{"formula": "Mg2AuCu3 intermetallic", "sg": "R-3m", "case": "neutral Au-on-Cu antisite, in-plane biaxial strain of -0.75%, (0001) orientation (pseudocubic {111}), 24-atom simulation cell", "xc": "WC", "density of states within about 0.4 eV of the Fermi level [states/eV per atom]": 0.373}
{"formula": "cubic Laves phase SrPd2", "case": "Pd-site Ag, substitution level 1/16", "xc": "WC", "density of states within about 0.4 eV of the Fermi level [states/eV per atom]": 0.431}
{"formula": "pyrite-type copper disulphide", "xc": "r2SCAN+rVV10", "density of states within about 0.4 eV of the Fermi level [states/eV per atom]": 0.464}
{"formula": "hP12-tungsten diboride", "case": "B-site N (site 3 of 3), x_N = 12.5%", "xc": "PBEsol", "density of states within about 0.4 eV of the Fermi level [states/eV per atom]": 0.311}
{"formula": "famatinite (Cu3SbS4)", "case": "Sb-site Si, substitution level 1/4", "xc": "PBEsol", "remark": "doubtful: the average over energy may be far from the value at the Fermi level itself, and can even change the other way", "density of states within about 0.4 eV of the Fermi level [states/eV per atom]": 0.294}
{"formula": "yttrium tantalum carbide (YTaC2)", "sg": "R-3m", "case": "Ta-site Hf, substitution level 1/7", "xc": "PBE", "density of states within about 0.4 eV of the Fermi level [states/eV per atom]": 0.199}
{"formula": "hafnium titanium selenide (Hf2TiSe6)", "sg": "C2/m", "case": "neutral Ti-on-Hf antisite, cell size N_atoms = 27", "xc": "rev-vdW-DF2", "density of states within about 0.4 eV of the Fermi level [states/eV per atom]": 0.274}
{"formula": "Pt2Ga3 intermetallic", "sg": "P-3m1", "case": "Pt-site Cu, substitution level 1/12", "xc": "PBEsol", "remark": "doubtful", "density of states within about 0.4 eV of the Fermi level [states/eV per atom]": 0.230}
{"formula": "MoN (molybdenum mononitride)", "sg": "P6_3/mmc", "case": "N-site C, substitution level 1/16", "xc": "PBE", "density of states within about 0.4 eV of the Fermi level [states/eV per atom]": 0.382}
{"formula": "Si3CGe2", "sg": "P3m1", "case": "Si-site Ga (next to 3 C and 1 Ge), +2.25% biaxial strain in the (0001) plane (indexed on the ordered cell), 16.7% Ga doping", "xc": "GFN1-xTB (tight binding)", "density of states within about 0.4 eV of the Fermi level [states/eV per atom]": 0.228}
{"formula": "cobalt iridium nickel silicide (Co2IrNiSi4)", "sg": "Pm", "xc": "PBE", "density of states within about 0.4 eV of the Fermi level [states/eV per atom]": 0.420}
{"formula": "TaNb2C3", "sg": "P2/m", "case": "neutral Nb vacancy (site 3 of 3), 24-atom cell", "xc": "r2SCAN+SOC", "density of states within about 0.4 eV of the Fermi level [states/eV per atom]": 0.294}
{"formula": "Si4Ge3Sn", "sg": "P3m1", "case": "Al substituting for Si (next to 4 Si), 6.25% Al", "xc": "r2SCAN", "density of states within about 0.4 eV of the Fermi level [states/eV per atom]": 0.084}
{"formula": "TiSi (titanium monosilicide)", "sg": "Cmmm", "case": "Ti-site Nb, substitution level 1/16", "xc": "PBE", "density of states within about 0.4 eV of the Fermi level [states/eV per atom]": 0.638}
{"formula": "GeSi2C2Sn", "sg": "P3m1", "xc": "RPBE", "density of states within about 0.4 eV of the Fermi level [states/eV per atom]": 0.117}
{"formula": "tungsten molybdenum nitride (WMo7N8)", "sg": "Pmm2", "case": "N-site P (site 3 of 4), x_P = 6.25%", "xc": "r2SCAN", "density of states within about 0.4 eV of the Fermi level [states/eV per atom]": 0.404}
{"formula": "Ba2FeTaO6 (barium iron tantalate)", "sg": "P4/mmm", "case": "O-site N (next to 1 Fe and 1 Ta), x_N = 8.33%", "xc": "BLYP", "density of states within about 0.4 eV of the Fermi level [states/eV per atom]": 0.177, "spin polarisation near the Fermi level [%]": -78.80, "net spin moment of the cell [μB]": 6.997, "largest spin moment on one atom [μB]": 3.607}
{"formula": "Ni2AgSn intermetallic", "sg": "Fm-3m", "case": "Ni-site Li, substitution level 1/16", "xc": "LDA", "density of states within about 0.4 eV of the Fermi level [states/eV per atom]": 0.565}
{"formula": "tantalum tungsten titanium carbide (TaWTi6C8)", "sg": "P2/m", "xc": "revTPSS", "density of states within about 0.4 eV of the Fermi level [states/eV per atom]": 0.257}
{"formula": "GaAl intermetallic", "sg": "R-3m", "case": "Al-site In, substitution level 1/16", "xc": "LDA", "remark": "doubtful", "density of states within about 0.4 eV of the Fermi level [states/eV per atom]": 0.412}
{"formula": "SnGe", "sg": "P3m1", "xc": "MS2", "density of states within about 0.4 eV of the Fermi level [states/eV per atom]": 0.115}
{"formula": "ruthenium iridium bromide (RuIrBr6)", "sg": "P-31m", "case": "Br-site S, substitution level 1/18", "xc": "PBE+D3(BJ)", "density of states within about 0.4 eV of the Fermi level [states/eV per atom]": 0.488}
{"formula": "Hf4CN3", "sg": "Cmmm", "case": "Zr substituting for Hf (next to 2 C and 4 N), 25% Zr", "xc": "rev-vdW-DF2", "density of states within about 0.4 eV of the Fermi level [states/eV per atom]": 0.262}
{"formula": "Nb6InPb intermetallic", "sg": "Pm-3", "xc": "rev-vdW-DF2", "density of states within about 0.4 eV of the Fermi level [states/eV per atom]": 1.290, "highest zone-centre vibration of the computed cell [cm⁻¹]": 192.2}
{"formula": "molybdenum nickel silicide (MoNiSi)", "sg": "F-43m", "case": "Si-site Ga, x_Ga = 12.5%", "xc": "PBEsol", "density of states within about 0.4 eV of the Fermi level [states/eV per atom]": 1.100, "spin polarisation near the Fermi level [%]": 16.74, "net spin moment of the cell [μB]": 10.43, "largest spin moment on one atom [μB]": 0.925}
{"formula": "Ga2NP", "sg": "R3m", "case": "S substituting for N, 1 in 7", "xc": "rSCAN", "density of states within about 0.4 eV of the Fermi level [states/eV per atom]": 0.095}
{"formula": "TiSe2 (titanium(IV) selenide)", "case": "2D form", "xc": "optB88-vdW", "density of states within about 0.4 eV of the Fermi level [states/eV per atom]": 0.286}
{"formula": "FeSe", "case": "As substituting for Se in a sheet, 12.5% As", "xc": "PBE", "remark": "doubtful", "density of states within about 0.4 eV of the Fermi level [states/eV per atom]": 0.850}
{"formula": "hafnium molybdenum carbide (HfMoC)", "sg": "P31m", "case": "C-site Si (site 1 of 2), substitution level 1/9", "xc": "PBEsol", "density of states within about 0.4 eV of the Fermi level [states/eV per atom]": 0.580}
{"formula": "VMoC", "sg": "Cm", "case": "Nb substituting for V, under +1% of biaxial strain in the (11-20) plane, 12.5% Nb", "xc": "PBE", "density of states within about 0.4 eV of the Fermi level [states/eV per atom]": 0.505}
{"formula": "tantalum tungsten molybdenum phosphide (TaWMoP3)", "sg": "Amm2", "xc": "vdW-DF-cx", "density of states within about 0.4 eV of the Fermi level [states/eV per atom]": 0.401}
{"formula": "Ca3VCAs2", "sg": "P-6m2", "case": "neutral vanadium vacancy, cell size N_atoms = 28", "xc": "r2SCAN", "density of states within about 0.4 eV of the Fermi level [states/eV per atom]": 0.514, "spin polarisation near the Fermi level [%]": 17.85, "net spin moment of the cell [μB]": 5.184, "largest spin moment on one atom [μB]": 1.109}